Crystal & Space group & Case & Method & Remark & Result \\
\hline
gas-phase reaction InMe2(dmp) + NH3 → InMe2(NH2) + NMe2Pr & - & dmp: 3-dimethylaminopropyl & PBE0-D3(BJ) & not checked against measurements; the barrier from the reactants' complex may be much higher & activation enthalpy at 298 K (one step, from separated reactants) 101.5 kJ/mol; activation entropy at 298 K and 1 bar (one step, from separated reactants) -154 J/(mol K) \\
BCl3 adsorbed on bare bixbyite In2O3(111) & - & coverage 0.56 per nm², intact & r2SCAN+rVV10 & at best metastable, as a reacted form is lower in r2SCAN+rVV10 & shortest bond from adsorbate Cl to surface In 2.58 Å; shortest bond from adsorbate B to surface O 1.41 Å; largest change in B-Cl bond length on adsorption 0.268 Å \\
amorphous InGaZnO₄ generated with a cooling rate of 270 K/ps & - & O atom (bonded to 2 Ga and 1 Zn; 3.04 Å from the defect) at an O vacancy holding one H (charge -1; as H on metal; the missing O was bonded to 2 In and 2 Ga; nearest metals Ga at 1.8 Å, Ga at 2.3 Å, In at 2.5 Å, Zn at 3.4 Å and In at 3.5 Å) & DFT-r2SCAN & not checked against measurements; a learned potential made the glass; the structure isn't a minimum in HSE06; it may ionize in a larger cell; metals trap two of the electrons, and in HSE06 such forms are almost never as stable as charge +1; includes a lasting rearrangement of the glass; without the cell's charged background, about 0.2 eV higher per unit of positive charge; with the core hole its sign may differ & initial-state O 1s binding-energy shift (relative to its element's mean in the defect-free film) 0.47 eV; initial-state O 1s binding-energy shift (relative to the same atom without the defect) -0.09 eV \\
amorphous In-Ga-Zn-O (In:Ga:Zn = 2:1:3) & - & Ga atom (neighbours O at 1.82, 1.85 and 1.87 Å; H at 1.59 Å; nearest metal Zn at 3.03 Å; 1.59 Å from the defect) at an O vacancy holding one H (charge -1; as H on metal; the missing O was bonded to 1 In, 1 Ga and 2 Zn; nearest metals In at 1.9 Å, Ga at 1.9 Å, Zn at 2.4 Å, Zn at 2.4 Å and Zn at 3.4 Å) & DFT-r2SCAN & such values missed their lab check; a learned potential made the glass; it may ionize in a larger cell; metals trap two of the electrons, and in HSE06 such forms are almost never as stable as charge +1 & quadrupole coupling C_Q of ⁷¹Ga 13.5 MHz; field-gradient asymmetry η 0.66 \\
Se-site-doped 2H-WSe₂ (P63/mmc) with an atomic ratio As/(Se + As) of 1.56% (5.0×10²⁰ cm⁻³) & - & bulk layered crystal, periodic array of neutral dopants, at the undoped r2SCAN+rVV10 lattice, no spin-orbit coupling & r2SCAN on r2SCAN+rVV10 geometries & not checked against measurements & dopant scattering potential for holes (rms matrix element times cell volume, between states 0.95 Å⁻¹ apart and 0.27 eV from the band edge) 8 eV Å³ \\
reaction Ru(EtCp)* + H* → Ru* + EtCpH* on Ru(10-15) & - & EtCpH: 1-ethylcyclopentadiene & optB88-vdW//rev-vdW-DF2 & this method puts whole depositions too far uphill & reaction energy (each species adsorbed separately) 0.71 eV \\
reaction of the OH⁻ anion with TaO(OH)₂–OTaO(OH)₂ (model compound for Ta₂O₅) that cleaves the Ta–O linkage in water & - & 3 further explicit waters, etchant at 1 mol/L, hydrolysis & r2SCAN-D4/SMD//B3LYP-D4 & this method missed its lab check; the metal has fewer neighbors than in many solids, so may react far more easily than its film; the metal may hold too few waters; ωB97M-V's barriers on metals are below measured ones; forms with a further bridge, which can be much lower, were left out & Gibbs energy barrier at 25 °C (largest rise from the reactants or any minimum reached first) 70.6 kJ/mol; log10 of the Eyring rate per bond in s⁻¹ (25 °C, 1 mol/L of etchant) 0.4 \\
gas-phase reaction WF6 + H2 → WHF5 + HF & - & - & r2SCAN-D4//PBE0-D3(BJ) & not checked against measurements & reaction enthalpy at 298 K 171.5 kJ/mol \\
aqueous conversion of [In(C3H4N2)(H2O)5]³⁺ (octahedral, singlet, ligand bound by 1 ring N, protonated at ring N) to [In(C3H4N2)(H2O)7]³⁺ (dodecahedral, singlet, ligand bound by 1 ring N, protonated at ring N) & - & balanced by liquid water; ligand, in any protonation state: imidazole & ωB97M-V/SMD//B3LYP-D4 with no outer waters & not checked against measurements & standard Gibbs energy change at 25 °C 33.3 kJ/mol \\
thermal ALD of CoAl on Al/Co-terminated CoAl(110) using Co(CH₂CHCH₂)(CO)₃, AlCl₃ and H₂ in sequence & - & doses: 10 Pa for 2 s then 100 Pa for 10 s then 100 Pa for 10 s, with 5 s purges & a mean-field microkinetic model on RPBE//rev-vdW-DF2 (worse than guessing on published processes) & this model missed its lab check; growth from the precursor alone may be false; the model has no sink for the precursor's carbon, so any that stays limits growth; no growth of CoAl; that may be false, as this functional puts deposition too far uphill; not yet steady & net Al growth per cycle (400 °C) -0.025 atoms/nm²; net Co growth per cycle (400 °C) 0.00 atoms/nm² \\
slip-type basal fault I2 on (0001) in a random hcp Ru₀.₈₃₃Ta₀.₁₆₇ alloy & - & without segregation & PBEsol on r2SCAN geometries & the same calculation in r2SCAN missed its lab check & fault energy 357 mJ/m² \\
adsorbate-free Mo(110) & - & I atom (bonded to 3 Mo of the surface) of reacted EtI (split into C2H5 (on Mo) and I (on Mo)), coverage 0.89 per nm² & r2SCAN ΔSCF on r2SCAN+rVV10 geometries & its lab check passed, but had no case like this; other products may be lower & core-level I 3d5/2 binding energy (from the Fermi level, calibrated to one measured line) 620.16 eV \\
adsorbate-free monoclinic HfO₂(1̄11) & - & reaction MoF6 → MoF5* + F* (dissociative adsorption), 1.31 nm² cell & r2SCAN+rVV10 & a further reaction gives a lower product & length of the new Mo-O bond in the product 2.27 Å; length of the new F-Hf bond in the product 2.13 Å \\
reaction [Sc(H₂O)₇]³⁺ + C₅H₇O₂⁻ ⇌ [Sc(C₅H₇O₂)(H₂O)₅]²⁺ + 2 H₂O in aqueous solution & - & ligand, in any protonation state: acetylacetonate & ωB97M-V/C-PCM//B3LYP-D4 with no outer waters & the same calculation in ωB97M-V/SMD missed its lab check & log10 of the binding constant at 25 °C 31.4 \\
a-SiO₂ surface at a coverage of 4.1 OH/nm² & - & band of the Si-O stretch of OH bonded to Si (mixed with the motion of the slab's own bonds; the lower in wavenumber of 2 such; one mode per cell) at the reacting site before the step O-H* + SiMe3Cl → O-SiMe2Cl* + CH4, 1.5 nm² cell & DFT-PBEsol & not checked against measurements; one small patch, and a learned potential made the glass; less sure, as it couples to atoms that were held; rough, from few k-points & infrared intensity (per cell, summed over both in-plane directions) 77 km/mol \\
gaseous ZrF4(PMe3) & - & name: tetrafluoro(trimethylphosphine)zirconium & binary-encounter-Bethe (BEB) theory on Hartree-Fock orbitals with an ωB97M-V threshold & not checked against measurements; Hartree-Fock's electronic state may differ from DFT's & total electron-impact ionization cross section at 10 eV 0.0192 Å²; total electron-impact ionization cross section at 12 eV 0.325 Å²; total electron-impact ionization cross section at 15 eV 0.930 Å²; total electron-impact ionization cross section at 20 eV 3.76 Å²; total electron-impact ionization cross section at 30 eV 9.58 Å²; total electron-impact ionization cross section at 50 eV 15.2 Å² \\
amorphous In-Ga-Zn oxide (In:Ga:Zn = 4:2:3) & - & In atom (neighbours O at 2.09, 2.19, 2.22 and 2.29 Å; H at 1.74 Å; nearest metal Zn at 2.92 Å; 1.74 Å from the defect) at interstitial H (charge -1; as H on metal; nearest metals In at 1.7 Å, In at 2.4 Å, In at 3.1 Å, Zn at 3.3 Å and Zn at 3.6 Å) & LAK on r2SCAN geometries & such values missed their lab check, which had only other elements; a learned potential made the glass; usually not the lowest form at this charge & quadrupole coupling C_Q of ¹¹⁵In -359 MHz; field-gradient asymmetry η 0.42 \\
a bilayer of α-In2Se3-type In2S3 (fourfold side up) on α-In2Se3-type In2S3 (fourfold side down) midway between AbBcA BaCcB and AbBcA CbAaC stacking & - & sites lettered from the bottom, anions in capitals, doped by two symmetric gates, carriers at 300 K, atoms held fixed & DFT (LDA) & not checked against measurements & electronic free energy relative to AbBcA BaCcB stacking with 3×10¹³ holes per cm² 23.34 meV per unit cell; electronic free energy relative to AbBcA BaCcB stacking with 1×10¹³ holes per cm² 23.00 meV per unit cell; electronic free energy relative to AbBcA BaCcB stacking with 0.3×10¹³ holes per cm² 22.79 meV per unit cell; electronic free energy relative to AbBcA BaCcB stacking with no carriers 22.69 meV per unit cell; electronic free energy relative to AbBcA BaCcB stacking with 0.3×10¹³ electrons per cm² 22.70 meV per unit cell; electronic free energy relative to AbBcA BaCcB stacking with 1×10¹³ electrons per cm² 22.69 meV per unit cell \\
bare RuAl(110) & - & surface Ru atom (bonded to 6 Al and 4 Ru, and to N of the adsorbate; 0.3 Å above the adsorbate-free surface's top heavy atom; one of 2 alike) beside intact adsorbed Ta(NMe2)5, coverage 1.00 per nm² & PBEsol ΔSCF on r2SCAN+rVV10 geometries & its lab check passed, but had no case like this; at best metastable, as a reacted form is lower & core-level Ru 3d5/2 binding-energy shift (relative to the substrate's own line) 0.34 eV \\
fragmentation of gaseous Au(C₂H₄) into Au⁻ and C₂H₄ upon electron attachment & - & - & r2SCAN-D4//ωB97X-D3(BJ) & not checked against measurements & thermochemical threshold energy at 0 K -1.46 eV \\
La₂Rh₃Si₅ & Ibam, no. 72 & r2SCAN structure, axes c < a < b & DFT-r2SCAN & - & product ρλ of resistivity and mean free path (constant mean free path, along a) 35.6 ×10⁻¹⁶ Ω m²; product ρλ of resistivity and mean free path (constant mean free path, along b) 25.2 ×10⁻¹⁶ Ω m²; product ρλ of resistivity and mean free path (constant mean free path, along c) 19.2 ×10⁻¹⁶ Ω m²; product ρλ of resistivity and mean free path (constant mean free path, from the conductivity's mean over directions) 25.0 ×10⁻¹⁶ Ω m² \\
Si(111), with one CH3 on each top Si atom & - & band of the Si-C stretch of CH3 bonded to Si (mixed with the motion of the slab's own bonds; 9 modes per cell), 1.2 nm² cell & rev-vdW-DF2 & not checked against measurements & infrared intensity (per cell, field normal to the surface) 22 km/mol \\
amorphous In-Ga-Zn-O (In:Ga:Zn = 2:1:1) & - & H atom (of a hydroxyl; nearest O at 0.968 and 2.67 Å; its O has In at 2.13 Å (which has 4 O), In at 2.39 Å (6 O), In at 2.57 Å (6 O)) at interstitial H (charge +1; as a hydroxyl; nearest metals In at 2.6 Å, In at 2.8 Å, In at 2.8 Å, In at 3.0 Å and Ga at 3.1 Å) & HSE06 on r2SCAN geometries & such values missed their lab check, which had only other elements; a learned potential made the glass & quadrupole coupling C_Q of ²H 0.299 MHz; field-gradient asymmetry η 0.06 \\
gaseous HfCl3(OPh) & - & name: trichloro(phenoxo)hafnium & binary-encounter-Bethe (BEB) theory on Hartree-Fock orbitals with an ωB97M-V threshold & not checked against measurements; Hartree-Fock's electronic state may differ from DFT's & electron-impact ionization rate coefficient (Maxwellian electrons, kT = 2 eV) 5.6e-16 m³/s; electron-impact ionization rate coefficient (Maxwellian electrons, kT = 3 eV) 4.5e-15 m³/s; electron-impact ionization rate coefficient (Maxwellian electrons, kT = 5 eV) 3.1e-14 m³/s; electron-impact ionization rate coefficient (Maxwellian electrons, kT = 10 eV) 1.7e-13 m³/s \\
AlN & - & H(N), charge -1, 1 unpaired electron, H relaxed off the site, like an interstitial beside a vacancy & DFT-r2SCAN & - & on-site force constant of H (softest direction) 3.6 eV/Å²; on-site force constant of H (intermediate direction) 4.3 eV/Å²; on-site force constant of H (stiffest direction) 8.4 eV/Å² \\
alpha-Al₂O₃ & - & V(O), charge 0 & DFT-r2SCAN & the vacancy's electrons may be shared out unevenly & Bader charge of O (mean over 2 atoms 3.8 Å from the defect's centre) -1.67 e; Bader charge of Al (mean over 2 atoms 4.2 Å from the defect's centre) 2.51 e \\
monoclinic ZrO₂ & P2₁/c, no. 14 & Os(Zr), in its lowest form at each charge & DD-r2SCAN & the supercell may bias an open shell's anisotropy; not checked against measurements & lowest principal value of the elastic dipole (positive if it expands the crystal) (charge 0) -9.1 eV; middle principal value of the elastic dipole (positive if it expands the crystal) (charge 0) -1.1 eV; highest principal value of the elastic dipole (positive if it expands the crystal) (charge 0) 3.3 eV \\
indium gallium oxide (amorphous, 1 In per 1 Ga) & - & O atom (neighbours Ga at 2.10 Å (which has 4 O), In at 2.13 Å (6 O), In at 2.28 Å (5 O), In at 2.29 Å (7 O); 3.08 Å from the defect) at an O vacancy (charge +1; the missing O was bonded to 1 In and 2 Ga; nearest metals Ga at 1.7 Å, Ga at 1.7 Å, In at 2.6 Å, In at 3.6 Å and In at 3.9 Å) & HSE06 on r2SCAN geometries & not checked against measurements; a learned potential made the glass; this form is never the stable one in HSE06 & isotropic ¹⁷O hyperfine coupling -40.8 MHz; principal ¹⁷O hyperfine value (smallest in size) -30.6 MHz; principal ¹⁷O hyperfine value (middle in size) -30.7 MHz; principal ¹⁷O hyperfine value (largest in size) -61.3 MHz \\
gaseous AlF3(OMe2) & - & name: (dimethyl ether)trifluoroaluminium & ωB97M-V without VV10//ωB97X-D3(BJ) & not checked against measurements & mean static electronic polarizability 7.68 Å³ \\
aqueous [Mn(C₅H₇O₂)(H₂O)₄]⁺ ion & - & octahedral, sextet, ligand bound by 2 carbonyl O; ligand, in any protonation state: acetylacetonate & ωB97M-V/SMD//B3LYP-D4 with no outer waters & - & intrinsic atomic orbital charge on Mn 1.44 e; intrinsic atomic orbital charge on the acetylacetonate ligand -0.75 e; mean intrinsic atomic orbital charge per water ligand 0.08 e; intrinsic atomic orbital charge on the most positive H 0.432 e; spin population on Mn 4.79 \\
gas-phase reaction BF3(PH3) → BF3 + PH3 & - & - & ωB97M(2)//PBE0-D3(BJ) & this method missed its lab check; a ligand is only loosely held & bond dissociation enthalpy at 298 K 8.5 kJ/mol \\
gas-phase reaction HF + Si(OSiH3)3 → H + SiF(OSiH3)3 & - & second reactant: a molecular model of an E′ centre, which is a threefold Si with an unpaired electron; surface modeled: silica & ωB97X-D3(BJ) & - & H-F distance (reacting bond in the first reactant) 0.93 Å; H-F Mayer bond order (reacting bond in the first reactant) 0.97 \\